Computed values

transition-state theory on rev-vdW-DF2//r²SCAN+rVV10 predicts that the reaction [C6H5N]H* + Rh(acac)3 → [C6H5N]Rh(acac)2* + Hacac (Rh(acac)3 = tris(acetylacetonato)rhodium) at a full inhibitor layer of aniline (bound by aniline → C6H6N* + ½ H2; 1.9 per nm²) on clean Ru(0001) (cell footprint 1.57 nm², gas pressure set to 10 Pa) (remark: not checked against measurements; the top may be a constrained point on the way into the layer; with estimated vibrations) has a log10 of the net rate per site in s⁻¹, ignoring competing reactions (150 °C) of -11.6, a log10 of the net rate per site in s⁻¹, ignoring competing reactions (250 °C) of -10.6 and a log10 of the net rate per site in s⁻¹, ignoring competing reactions (350 °C) of -9.8.

transition-state theory on ωB97M-V//r²SCAN+rVV10 gives methoxo(methyl)bis(methylcyclopentadienyl)hafnium adsorbed on α-cristobalite SiO2(101) with 4.9 Cl per nm² (1.63 nm² cell, gas at 10 Pa) (remark: not checked against measurements) a log10 of the equilibrium fractional coverage by the intact molecule, ignoring reactions (250 °C) of -8.0.

r²SCAN+rVV10 predicts that the reaction [C4H9S]* + Al(iBu)3 → iBu* + [C4H9S]Al(iBu)2 (Al(iBu)3 = triisobutylaluminium) at a full inhibitor layer of butanethiol (bound by BuSH → C4H9S* + ½ H2; 6.1 per nm²) on clean W(110) (1.48 nm² periodic slab model) (remark: not checked against measurements; an inhibitor lifts off the surface, over an unknown barrier; from a constrained structure, not a true saddle) has a transition-state energy (relative to the separated reactants) of 5.44 eV and an activation barrier (from the adsorbed state) of 5.98 eV.

rev-vdW-DF2//r²SCAN+rVV10 gives the reaction O-H* + HfCp(OMe)3 → O-Hf(C5H5)(OMe)2* + MeOH (HfCp(OMe)3 = (cyclopentadienyl)trimethoxohafnium) at a full inhibitor layer of aniline (bound by aniline + OH* → C6H6N* + H2O; 4.2 per nm²) on OH-terminated amorphous HfO2 (6.7 OH nm⁻²) (1.19 nm² periodic slab model) (remark: not checked against measurements; a surface atom is drawn up, over an unknown barrier; an unconfirmed saddle; one patch of a glass that a learned potential made) a transition-state energy (relative to the separated reactants) of 1.59 eV, an activation barrier (from the adsorbed state) of 2.17 eV and a shift of the transition-state energy by the inhibitor (inhibited less uninhibited surface, each at its best site) of 3.08 eV.

transition-state theory on rev-vdW-DF2//r²SCAN+rVV10 gives the reaction C2H3O2* + H2 → AcOH + H* at a full inhibitor layer of acetic acid (bound by AcOH → C2H3O2* + ½ H2; 5.6 per nm²) on clean TiN(100) (cell footprint 1.78 nm², gas pressure set to 10 Pa) (remark: r2SCAN+rVV10 missed its lab check on layers' densities and losses; a lower path may exist; the saddle may be that of another motion; the top comes before the co-reactant splits) a Arrhenius activation energy of the reaction from the adsorbed state (250 °C) of 1.24 eV, a log10 of the rate constant of the reaction from the adsorbed state in s⁻¹ (250 °C) of -0.1, a log10 of the reverse rate constant in s⁻¹ (250 °C) of 12.7 and a log10 of the reaction probability per collision (250 °C) of -24.3.

transition-state theory on optB88-vdW//r²SCAN+rVV10 predicts that HfCl4 adsorbed on a full inhibitor layer of butanethiol (bound by BuSH → C4H9S* + ½ H2; 5.0 per nm²), less one molecule per cell, on Mo(110) with a (2×1) overlayer of 0.5 ML O in threefold hollow sites (cell footprint 1.82 nm², gas pressure set to 10 Pa) (remark: not checked against measurements; the reference layer relaxed to a lower form; with estimated vibrations) has a log10 of the equilibrium fractional coverage by the intact molecule, ignoring reactions (250 °C) of -7.9.

transition-state theory on rev-vdW-DF2//r²SCAN+rVV10 gives the reaction CoCp(CO)2 → C7H4CoO2* + H* (by C-H scission; CoCp(CO)2 = dicarbonyl(cyclopentadienyl)cobalt) on clean Cu(111) (cell footprint 0.88 nm², gas pressure set to 10 Pa) (remark: this method missed its lab check on sticking probabilities; a structure isn't fully relaxed) a Arrhenius activation energy of the reaction from the adsorbed state (250 °C) of 1.16 eV and a log10 of the rate constant of the reaction from the adsorbed state in s⁻¹ (250 °C) of 2.1.

rev-vdW-DF2//r²SCAN+rVV10 predicts that the reaction F* + Hf(MeCp)2Me(OMe) → Me* + Hf(MeCp)2F(OMe) (Hf(MeCp)2Me(OMe) = methoxo(methyl)bis(methylcyclopentadienyl)hafnium) on a-Al2O3 (F coverage: 7.2 nm⁻²) (2.22 nm² periodic slab model) (remark: r2SCAN+rVV10 missed its lab check on barriers; a lower path may exist; an unconfirmed saddle; one patch of a glass that a learned potential made; the slab has a lower form) has an activation barrier (from the adsorbed state) of 1.49 eV and a transition-state energy (relative to the separated reactants) of -0.50 eV.